First-principles data

α-quartz SiO2(10-10) with 7.6 vicinal silanols per nm², etch step (*O)3Si(OH) + H2O(g) → (*O)2Si(OH)2 + *OH (H2O breaking the Si-O back bond, with a neighbouring group of the surface as the proton's relay), 1.31 nm² cell by RPBE//r2SCAN+rVV10 (remark: r2SCAN+rVV10 missed its lab check on barriers) -> activation barrier (from the adsorbed state) 2.94 eV, transition-state energy (relative to the separated reactants) 2.68 eV, reverse barrier 0.50 eV
In dangling bond with two As and two O back-bonds close to the interface between Al2O3 and the In-terminated InAs(001) surface, 1.0 Å into the InAs from interface 1, the upper cation-terminated (001) face of InAs against Al2O3, total charge +1, reaction: In-H + H on an anion → bare In + H2 by HISS (remark: one path at one site in one model; may include a change elsewhere in the stack; not checked against measurements) -> reverse barrier 0.84 eV